Simulation summary

cubic InAs (space group F-43m, No. 216), 30° Shockley partial, Burgers vector 1/6⟨112⟩, line along ⟨110⟩, glide plane (111), core structure: glide set, with its core atoms paired along the line, dipole array with cores 21 Å apart by r2SCAN meta-GGA (remark: not checked against measurements; the cell has little or no gap, so it may not be converged) => shortest In-As bond (at the As core) 2.60 Å, longest In-As bond (at the As core) 2.74 Å, As-As bond length (at the As core) 2.50 Å